Calculated properties

| Compound | Space group | Functional | Result |
|---|---|---|---|
| BaSr2MgAg2 | No. 107 | r2SCAN+SOC | formation energy -0.2 eV/atom |
| Cd3SSeTe | No. 44 | LDA | volume 28 Å³/atom |